{"compound": "Ta2MoSeS5", "space_group": "Cm", "method": "r2SCAN+rVV10", "lattice strain on going from bulk to free-standing monolayer [%]": 0.0, "bulk interlayer spacing [Å]": 6.18, "closest interlayer contact distance [Å]": 3.50}
{"compound": "HfHTeCl", "space_group": "R3m", "method": "r2SCAN+rVV10", "lattice strain on going from bulk to free-standing monolayer [%]": 0.0, "bulk interlayer spacing [Å]": 7.00, "closest interlayer contact distance [Å]": 3.93}
{"compound": "Zr2SiAsTe2", "space_group": "P-4m2", "method": "r2SCAN+rVV10", "lattice strain on going from bulk to free-standing monolayer [%]": -0.2, "bulk interlayer spacing [Å]": 10.02, "closest interlayer contact distance [Å]": 4.09}
{"compound": "Pd3In2Bi2", "space_group": "R-3m", "method": "r2SCAN+rVV10", "lattice strain on going from bulk to free-standing monolayer [%]": -0.5, "bulk interlayer spacing [Å]": 8.45, "closest interlayer contact distance [Å]": 3.55}
{"compound": "Gd2SiCl2", "space_group": "P-3m1", "method": "r2SCAN+rVV10", "lattice strain on going from bulk to free-standing monolayer [%]": -0.4, "bulk interlayer spacing [Å]": 9.15, "closest interlayer contact distance [Å]": 3.65}
{"compound": "Fe2Ga2S5", "space_group": "P63/mmc", "method": "r2SCAN+rVV10", "lattice strain on going from bulk to free-standing monolayer [%]": 0.0, "bulk interlayer spacing [Å]": 14.78, "closest interlayer contact distance [Å]": 3.80}
{"compound": "LuBiSe3", "space_group": "R3m", "method": "r2SCAN+rVV10", "lattice strain on going from bulk to free-standing monolayer [%]": 0.2, "bulk interlayer spacing [Å]": 9.67, "closest interlayer contact distance [Å]": 3.75}
{"compound": "PtRh3Te8", "space_group": "C2/m", "method": "r2SCAN+rVV10", "lattice strain on going from bulk to free-standing monolayer [%]": -4.5, "bulk interlayer spacing [Å]": 5.34, "closest interlayer contact distance [Å]": 3.43}
{"compound": "Y3SBr7", "space_group": "P3m1", "method": "r2SCAN+rVV10", "lattice strain on going from bulk to free-standing monolayer [%]": 0.2, "bulk interlayer spacing [Å]": 6.25, "closest interlayer contact distance [Å]": 3.87}
{"compound": "SbSe2", "space_group": "R-3m", "method": "r2SCAN+rVV10", "lattice strain on going from bulk to free-standing monolayer [%]": -0.2, "bulk interlayer spacing [Å]": 6.26, "closest interlayer contact distance [Å]": 3.67}
{"compound": "Ca2IrSi", "space_group": "R3m", "method": "r2SCAN+rVV10", "lattice strain on going from bulk to free-standing monolayer [%]": 1.9, "bulk interlayer spacing [Å]": 7.65, "closest interlayer contact distance [Å]": 4.36}
{"compound": "Mg3FeCl8", "space_group": "C2/m", "method": "r2SCAN+U+rVV10", "lattice strain on going from bulk to free-standing monolayer [%]": 0.0, "bulk interlayer spacing [Å]": 5.84, "closest interlayer contact distance [Å]": 3.73}